Calculated properties

Formula & Space group & Case & Theory & Remark & Result \\
\hline
GaInTi$_4$ & No. 12 & - & r2SCAN & - & shortest interatomic distance 2.760 Å \\
CrRh5 & P-62m & (10-10) surface, 16.0 Å film & PBEsol & - & density of states within about 0.2 eV of the Fermi energy 1.382 states/eV per atom \\
SnGa$_3$Au$_4$Ca$_2$ & No. 115 & neutral Ca monovacancy (VCa), 30-atom supercell & PBEsol & doubtful: it relaxed to a cell whose proportions differ from the given one's by over 8% & density of states within about 0.4 eV of the Fermi energy 0.403 states/eV per atom \\
triclinic copper(II) tungstate & No. 2 & Rh incorporated on the Cu sublattice (RhCu), substitution level 1/4 & r2SCAN & not the ground state & net spin magnetisation per cell 2 Bohr magnetons; largest on-site spin moment 0.552 Bohr magnetons \\
distorted perovskite calcium hafnium sulfide(100) & - & d$_{slab}$ = 3.5 Å & r2SCAN & - & CBM depth below vacuum 4.6 eV \\
fluorite-type Sn$_2$Pt & - & Cr incorporated on the Pt sublattice (CrPt), substitution level 1/8 & PBEsol & doubtful & spin polarization around the Fermi energy -5.48 % \\
HfZrV4 & F-43m & - & optB88-vdW & - & density of states within about 0.4 eV of the Fermi energy 1.848 states/eV per atom \\
Sn$_2$GaZr$_5$(100) & No. 140 & d$_{slab}$ = 11.1 Å & SevenNet-l3i5 (machine-learned potential) & - & γ$_{surf}$ 1.4 J/m^2 \\
ZrCr$_2$S$_4$ & No. 12 & - & PBEsol & - & magnetic moment 0.8 Bohr magnetons per atom \\
BrI & Cmcm & - & PET-MAD-S 1.6+D3(BJ) (machine-learned potential) & - & average volume per atom 36 Å³ per atom \\
Mo$_2$Ta$_3$ & No. 139 & - & HSE12 & - & density of states within about 0.4 eV of the Fermi energy 0.697 states/eV per atom \\
Pd$_2$Ca$_2$Si & No. 43 & neutral Si on the Pd site (SiPd), 30-atom supercell & r2SCAN & - & density of states within about 0.4 eV of the Fermi energy 0.353 states/eV per atom \\
Ag$_4$Au$_3$Mg$_2$(100) & No. 12 & d$_{slab}$ = 8.7 Å & r2SCAN+SOC & - & density of states within about 0.2 eV of the Fermi energy 0.297 states/eV per atom \\
RhV$_3$Nb$_2$ & No. 194 & Ta incorporated on the Nb sublattice (Ta$_{Nb}$), substitution level 1/12 & BEEF-vdW & - & density of states within about 0.4 eV of the Fermi energy 1.111 states/eV per atom \\
willemite-II silicon nitride & - & O incorporated on the N sublattice (ON), substitution level 1/16 & r2SCAN & - & length of lattice vector a 6.459 Å; average nearest-neighbor distance at the 3-coordinate dopant site 1.818 Å; ΔV/V (per-atom volumes) 0.823 % \\
Nb$_4$Ta$_2$As$_3$P$_3$ & No. 8 & vanadium incorporated on the Nb sublattice (site 1 of 4), substitution level 1/12 & rev-vdW-DF2 & - & density of states within about 0.4 eV of the Fermi energy 0.279 states/eV per atom \\
Cu$_2$LaP$_2$(100) & No. 139 & d$_{slab}$ = 11.6 Å & HISS & - & E$_{vac}$ − E$_F$ 4.1 eV \\
Al$_4$GaIn$_3$N$_2$P$_6$ & No. 8 & - & MACE-MPA-0 (machine-learned potential) & - & B$_0$ 81 GPa \\
ZnGeO3 & Pnma & In substituting for Zn, 1 in 8 & r2SCAN & - & length of lattice vector a 5.124 Å; length of lattice vector b 7.392 Å; unit cell dimension c 5.046 Å; average nearest-neighbor distance at the 4-coordinate dopant site 2.141 Å; ΔV/V (per-atom volumes) 3.193 % \\
Sb$_3$Te$_2$ & No. 166 & - & PET-OMat-S (machine-learned potential) & doubtful: it relaxed to a cell whose proportions differ from the given one's by over 8% & B$_0$ 38 GPa \\
Sn$_3$Co$_4$Mn$_4$Ti$_4$Ge & No. 215 & - & HSE06 & - & average volume per atom 13 Å³ per atom \\
Cu$_4$FeS$_4$ & No. 121 & Mn incorporated on the Fe sublattice (MnFe), substitution level 1/4 & PBEsol & - & density of states within about 0.4 eV of the Fermi energy 0.396 states/eV per atom; spin polarization around the Fermi energy 51.70 %; net spin magnetisation per cell 15 Bohr magnetons; largest on-site spin moment 2.932 Bohr magnetons \\
monazite-type strontium selenate(001) & - & d$_{slab}$ = 3.5 Å & HSE12s & - & computed E$_g$ (direct) 6.344 eV \\
IrRuSrSi$_2$(100) & No. 119 & d$_{slab}$ = 6.2 Å & HSEsol & - & E$_{vac}$ − E$_F$ 4.0 eV \\